DFT results

With PBEsol on HSE06 geometries, we obtain for the model's 3 Ga atoms bonded to five O in the β-Ga2O3 in a stack of amorphous Al2O3 on (-201) β-Ga2O3 (remark: atoms' shifts narrowly missed their lab check; one small model of the interface; the glass has partly ordered) a mean initial-state Ga 2p binding-energy shift (relative to the mean line inside the β-Ga2O3) of 0.01 eV, a lowest initial-state Ga 2p binding-energy shift (relative to the mean line inside the β-Ga2O3) of -0.10 eV and a highest initial-state Ga 2p binding-energy shift (relative to the mean line inside the β-Ga2O3) of 0.19 eV.